DFT results

## InHg [R-3m], r2SCAN lattice parameters and atomic positions
r²SCAN + spin-orbit coupling results
ballistic conductance per area (across the (0001) plane): 0.948 ×10¹⁵ S/m²
ballistic conductance per area (across the (10-10) plane): 0.858 ×10¹⁵ S/m²
ballistic conductance per area (across the (11-20) plane): 0.835 ×10¹⁵ S/m²
ballistic conductance per area (across the (10-11) plane): 0.868 ×10¹⁵ S/m²

## half-Heusler SnCuMg
RPBE results
remark: not checked against measurements
ballistic conductance per area (across the (001) plane): 0.671 ×10¹⁵ S/m²
ballistic conductance per area (across the (110) plane): 0.654 ×10¹⁵ S/m²
ballistic conductance per area (across the (111) plane): 0.677 ×10¹⁵ S/m²
ballistic conductance per area (mean over all planes): 0.667 ×10¹⁵ S/m²

## HgKAs [P63/mmc], r2SCAN lattice parameters and atomic positions
LAK results
remark: without dispersion, so weakly bound layers or chains may lie too far apart; its Fermi surface is small, so slight doping could change this greatly; it has a gap, or nearly one, in some functional, so may be no metal
ballistic conductance per area (across the (0001) plane): 0.00353 ×10¹⁵ S/m²
ballistic conductance per area (across the (10-10) plane): 0.0201 ×10¹⁵ S/m²
ballistic conductance per area (across the (11-20) plane): 0.0201 ×10¹⁵ S/m²
ballistic conductance per area (across the (10-11) plane): 0.0188 ×10¹⁵ S/m²

## NbPdSi [Pnma], r2SCAN structure, axes b < a < c
DFT (PBEsol) results
ballistic conductance per area (across the (111) plane): 0.390 ×10¹⁵ S/m²

## MoSi2-type PdZr2 [I4/mmm], r2SCAN lattice parameters and atomic positions
DFT (r2SCAN) results
ballistic conductance per area (across the (001) plane): 0.547 ×10¹⁵ S/m²
ballistic conductance per area (across the (100) plane): 0.609 ×10¹⁵ S/m²
ballistic conductance per area (across the (110) plane): 0.595 ×10¹⁵ S/m²
ballistic conductance per area (across the (101) plane): 0.604 ×10¹⁵ S/m²
ballistic conductance per area (across the (111) plane): 0.594 ×10¹⁵ S/m²

## Heusler Pd2ScAl [Fm-3m]
DFT (r2SCAN) results
remark: not checked against measurements; the lattice has imaginary phonons at 295 K in one or more functionals
ballistic conductance per area (across the (001) plane): 0.681 ×10¹⁵ S/m²
ballistic conductance per area (across the (110) plane): 0.784 ×10¹⁵ S/m²
ballistic conductance per area (across the (111) plane): 0.852 ×10¹⁵ S/m²
ballistic conductance per area (mean over all planes): 0.779 ×10¹⁵ S/m²

## Pb2Rh3S2 [R-3m], r2SCAN lattice parameters and atomic positions
LAK results
ballistic conductance per area (across the (0001) plane): 0.281 ×10¹⁵ S/m²
ballistic conductance per area (across the (10-10) plane): 0.330 ×10¹⁵ S/m²
ballistic conductance per area (across the (11-20) plane): 0.329 ×10¹⁵ S/m²
ballistic conductance per area (across the (10-11) plane): 0.332 ×10¹⁵ S/m²

## ThCr2Si2-type Ru2BaAs2, r2SCAN lattice parameters and atomic positions
LAK results
ballistic conductance per area (across the (001) plane): 0.197 ×10¹⁵ S/m²
ballistic conductance per area (across the (100) plane): 0.315 ×10¹⁵ S/m²
ballistic conductance per area (across the (110) plane): 0.305 ×10¹⁵ S/m²
ballistic conductance per area (across the (101) plane): 0.308 ×10¹⁵ S/m²
ballistic conductance per area (across the (111) plane): 0.300 ×10¹⁵ S/m²

## C16 Al2Cu
TASK results
remark: not checked against measurements
ballistic conductance per area (across the (001) plane): 1.02 ×10¹⁵ S/m²
ballistic conductance per area (across the (100) plane): 0.864 ×10¹⁵ S/m²
ballistic conductance per area (across the (110) plane): 0.833 ×10¹⁵ S/m²
ballistic conductance per area (across the (101) plane): 0.908 ×10¹⁵ S/m²
ballistic conductance per area (across the (111) plane): 0.903 ×10¹⁵ S/m²
ballistic conductance per area (mean over all planes): 0.893 ×10¹⁵ S/m²

## CaCu5-type Cu5Sr [P6/mmm], r2SCAN lattice parameters and atomic positions
r²SCAN + spin-orbit coupling results
ballistic conductance per area (across the (0001) plane): 0.850 ×10¹⁵ S/m²
ballistic conductance per area (across the (10-10) plane): 0.557 ×10¹⁵ S/m²
ballistic conductance per area (across the (11-20) plane): 0.581 ×10¹⁵ S/m²
ballistic conductance per area (across the (10-11) plane): 0.791 ×10¹⁵ S/m²

## fcc La, r2SCAN lattice parameters and atomic positions
hybrid DFT (HSE06) results
remark: the structure isn't fully relaxed; the lattice has imaginary phonons at 295 K in one or more functionals
ballistic conductance per area (across the (001) plane): 0.867 ×10¹⁵ S/m²
ballistic conductance per area (across the (110) plane): 0.856 ×10¹⁵ S/m²
ballistic conductance per area (across the (111) plane): 0.876 ×10¹⁵ S/m²

## Al3Zr2 [Fdd2], r2SCAN-optimized geometry with lattice parameters c < a < b
r²SCAN + spin-orbit coupling results
ballistic conductance per area (across the (001) plane): 0.480 ×10¹⁵ S/m²
ballistic conductance per area (across the (100) plane): 0.356 ×10¹⁵ S/m²
ballistic conductance per area (across the (010) plane): 0.302 ×10¹⁵ S/m²
ballistic conductance per area (across the (110) plane): 0.334 ×10¹⁵ S/m²
ballistic conductance per area (across the (101) plane): 0.441 ×10¹⁵ S/m²
ballistic conductance per area (across the (011) plane): 0.457 ×10¹⁵ S/m²

## β-MoB [Cmcm]
r²SCAN + spin-orbit coupling results
remark: not checked against measurements
ballistic conductance per area (across the (111) plane): 1.04 ×10¹⁵ S/m²
ballistic conductance per area (mean over all planes): 1.03 ×10¹⁵ S/m²

## 211 MAX phase AlTi2C
TASK results
remark: not checked against measurements
ballistic conductance per area (across the (0001) plane): 0.187 ×10¹⁵ S/m²
ballistic conductance per area (across the (10-10) plane): 0.544 ×10¹⁵ S/m²
ballistic conductance per area (across the (11-20) plane): 0.523 ×10¹⁵ S/m²
ballistic conductance per area (across the (10-11) plane): 0.540 ×10¹⁵ S/m²
ballistic conductance per area (mean over all planes): 0.457 ×10¹⁵ S/m²

## Mo3Sb7 [Im-3m], r2SCAN structure
DFT (PBEsol) results
ballistic conductance per area (across the (001) plane): 0.317 ×10¹⁵ S/m²
ballistic conductance per area (across the (110) plane): 0.329 ×10¹⁵ S/m²
ballistic conductance per area (across the (111) plane): 0.333 ×10¹⁵ S/m²

## delta-Ni3Nb, crystal structure from r2SCAN, cell edges a, c, b in order of increasing length
hybrid DFT (HSE06) results
ballistic conductance per area (across the (001) plane): 0.332 ×10¹⁵ S/m²
ballistic conductance per area (across the (100) plane): 0.591 ×10¹⁵ S/m²
ballistic conductance per area (across the (010) plane): 0.672 ×10¹⁵ S/m²
ballistic conductance per area (across the (110) plane): 0.586 ×10¹⁵ S/m²
ballistic conductance per area (across the (101) plane): 0.507 ×10¹⁵ S/m²
ballistic conductance per area (across the (011) plane): 0.534 ×10¹⁵ S/m²

## Co6MgGe6 [P6/mmm], r2SCAN lattice parameters and atomic positions
LAK results
ballistic conductance per area (across the (0001) plane): 0.804 ×10¹⁵ S/m²
ballistic conductance per area (across the (10-10) plane): 0.191 ×10¹⁵ S/m²
ballistic conductance per area (across the (11-20) plane): 0.195 ×10¹⁵ S/m²
ballistic conductance per area (across the (10-11) plane): 0.447 ×10¹⁵ S/m²

## Mo3Al8 [C2/m]
LAK results
remark: not checked against measurements; it has a gap in HSE06, so may be no metal
ballistic conductance per area (across the (001) plane): 0.0165 ×10¹⁵ S/m²
ballistic conductance per area (across the (100) plane): 0.0176 ×10¹⁵ S/m²
ballistic conductance per area (across the (010) plane): 0.0117 ×10¹⁵ S/m²
ballistic conductance per area (across the (110) plane): 0.0127 ×10¹⁵ S/m²
ballistic conductance per area (across the (101) plane): 0.0176 ×10¹⁵ S/m²
ballistic conductance per area (across the (011) plane): 0.0125 ×10¹⁵ S/m²

## TaB [Cmcm]
hybrid DFT (HSE06) results
remark: not checked against measurements
ballistic conductance per area (across the (001) plane): 0.555 ×10¹⁵ S/m²
ballistic conductance per area (across the (100) plane): 0.439 ×10¹⁵ S/m²
ballistic conductance per area (across the (010) plane): 0.546 ×10¹⁵ S/m²
ballistic conductance per area (across the (110) plane): 0.456 ×10¹⁵ S/m²
ballistic conductance per area (across the (101) plane): 0.484 ×10¹⁵ S/m²
ballistic conductance per area (across the (011) plane): 0.556 ×10¹⁵ S/m²

## ZrCo3B2 [P6/mmm]
DFT (PBEsol) results
remark: not checked against measurements; the lattice has imaginary phonons at 295 K in one or more functionals
ballistic conductance per area (across the (0001) plane): 1.23 ×10¹⁵ S/m²
ballistic conductance per area (across the (10-10) plane): 0.423 ×10¹⁵ S/m²
ballistic conductance per area (across the (11-20) plane): 0.416 ×10¹⁵ S/m²
ballistic conductance per area (across the (10-11) plane): 1.05 ×10¹⁵ S/m²
ballistic conductance per area (mean over all planes): 0.769 ×10¹⁵ S/m²

## YPdAl [Pnma], r2SCAN structure, axes b < a < c
LAK results
ballistic conductance per area (across the (001) plane): 0.298 ×10¹⁵ S/m²
ballistic conductance per area (across the (100) plane): 0.365 ×10¹⁵ S/m²
ballistic conductance per area (across the (010) plane): 0.399 ×10¹⁵ S/m²
ballistic conductance per area (across the (110) plane): 0.411 ×10¹⁵ S/m²
ballistic conductance per area (across the (101) plane): 0.364 ×10¹⁵ S/m²
ballistic conductance per area (across the (011) plane): 0.392 ×10¹⁵ S/m²

## CoWP [Pnma], r2SCAN-optimized geometry with lattice parameters b < a < c
LAK results
ballistic conductance per area (across the (111) plane): 0.370 ×10¹⁵ S/m²

## La2TeI2 [R-3m], r2SCAN lattice parameters and atomic positions
DFT (r2SCAN) results
remark: without dispersion, so weakly bound layers or chains may lie too far apart
ballistic conductance per area (across the (0001) plane): 0.0130 ×10¹⁵ S/m²
ballistic conductance per area (across the (10-10) plane): 0.263 ×10¹⁵ S/m²
ballistic conductance per area (across the (11-20) plane): 0.261 ×10¹⁵ S/m²
ballistic conductance per area (across the (10-11) plane): 0.262 ×10¹⁵ S/m²

## PdCd [P4/mmm]
r²SCAN + spin-orbit coupling results
remark: not checked against measurements
ballistic conductance per area (across the (001) plane): 0.812 ×10¹⁵ S/m²
ballistic conductance per area (across the (100) plane): 0.602 ×10¹⁵ S/m²
ballistic conductance per area (across the (110) plane): 0.514 ×10¹⁵ S/m²
ballistic conductance per area (across the (101) plane): 0.631 ×10¹⁵ S/m²
ballistic conductance per area (across the (111) plane): 0.609 ×10¹⁵ S/m²
ballistic conductance per area (mean over all planes): 0.631 ×10¹⁵ S/m²